ZnBe₄S₅ in R3m, #160 by DFT-PBEsol => electron effective mass m* 0.38 mₑ